First-principles data

Q: What does LDA give for the (001) surface of rock-salt GaTe (Fm-3m) (11.6 Å film) (remark: doubtful: it includes the strain energy of another functional's geometry)?
A: The specific surface energy is 0.43 J/m2.

Q: What does PBEsol give for copper replacing iron (site 1 of 2) in orthorhombic iron(II,III) oxide (Fe3O4) (Amm2, no. 38) (1 in 18) (remark: doubtful: the cell isn't fully relaxed)?
A: The mean density of states in a window of roughly ±0.4 eV centred on EF is 0.576 states/eV per atom, the spin polarisation near the Fermi level is 3.28 %, the cell spin magnetic moment is 3.305 Bohr magnetons and the max. atomic spin moment ms is 3.532 Bohr magnetons.

Q: What does rVV10 give for a two-dimensional (2D) nanosheet of gamma-palladium(II) chloride (1 layer)?
A: The theoretical min. direct gap is 1.119 eV.

Q: What does r2SCAN+rVV10 give for indium replacing scandium (site 1 of 2) in monoclinic Sc6SnSe5 (C2/m, no. 12) (1 in 24)?
A: The mean density of states in a window of roughly ±0.4 eV centred on EF is 0.499 states/eV per atom.

Q: What does r2SCAN give for S substituting for P in Na3Sr3P2Sb (P31m) (1 in 6)?
A: The theoretical width of the largest electronic gap close to EF is 1.379 eV and the theoretical HOMO-LUMO gap is 0.000 eV.

Task: estimate the PET-OMat-S (machine-learned potential) result for Co substituting for Mn in La2MnPt4Si3 (P-4m2) (1 in 4) (remark: not the ground state).
Answer: ΔE_sub 0.29 eV

Task: estimate the MACE-MPA-0 (machine-learned potential) result for cubic Nb4Co4Si3Ge (P-43m, no. 215).
Answer: V/N 15.4 Å³ per atom

Q: What does HISS give for orthorhombic BaPbTi2O6 (Pmm2, no. 25)?
A: The theoretical bandgap energy is 3.73 eV.